Computed values

1. intermetallic Mg2AuGa3 in Pmm2: hybrid DFT (HSE06) V/N 18.6 Å³/atom
2. Ba2CaB2Se4O2 in P-1: SevenNet-0+D3(BJ) (machine-learned potential) V/N 22.7 Å³/atom
3. beryllium cadmium telluride (BeCd3Te4) in P3m1: r²SCAN+rVV10 computed band gap Eg 1.43 eV
4. hafnium zirconium tin telluride (HfZrSnTe6) in P312: HSE06+D3(BJ) lowest zone-center optical phonon frequency (negative if imaginary) 34.29 1/cm
5. Na2PbOTe in P4/mmm: hybrid DFT (HSE06) computed band gap Eg 0.47 eV
6. ordered Zr0.5Ti0.5S2 in P2/m: rVV10 lowest zone-center optical phonon frequency (negative if imaginary) -77.29 1/cm
7. Sr2GeO4 (strontium orthogermanate) in Fddd: DFT (PBEsol) V/N 15.8 Å³/atom
8. SbAs3S2Se4 in Cm: HSE06+D3(BJ) (remark: doubtful: the cell and its end members may not have kept one structure) ΔE_mix vs. R-3m Sb2SSe2 and R-3m As2SSe2 9.584 meV per atom
9. AlVCl6 in R-3: AM05 DOS near EF (about ±0.4 eV) 0.468 states/eV per atom, spin polarisation near the Fermi level 100 %, maximum local spin moment 1.744 μ_B
10. NbIr3 in Pm-3m, +3% uniaxial strain along [111]: DFT (r2SCAN) DOS near EF (about ±0.2 eV) 0.362 states/eV per atom, mean magnitude of the group velocity on the Fermi surface 6.371 10⁵ m/s, energy difference ΔE with respect to the unstrained lattice 24.50 meV per atom, axial stress under uniaxial loading (tensile positive) 17.18 GPa
11. A-type gadolinium sesquioxide, +2.25% [1-100]/[0001] shear strain: DFT (r2SCAN) lowest zone-center optical phonon frequency (negative if imaginary) 103.5 1/cm
12. PtAg3 in Pm-3m, +1% uniaxial strain along [001]: MACE-MPA-0 (machine-learned potential) (remark: without LO-TO splitting) ω_max(Γ) 161 1/cm
13. sodium strontium lanthanum selenide (NaSr2LaSe4) in P2/m: DFT (PBEsol) isotropic aggregate VS 2.372 km s⁻¹, ΘD (elastic) 256.6 K
14. Ag2SeI4 in I4/m: DFT (r2SCAN) ΔEf -0.28 eV per atom
15. rubidium sodium zinc phosphide (RbNaZn2P2) in P-3m1: DFT (r2SCAN) direction-averaged hole mass mh (harmonic mean) 0.231 m0
16. η-trimanganese dinitride, ε_[001] = -2.4%, uniaxial: MS-B86bl V/N 10.0 Å³/atom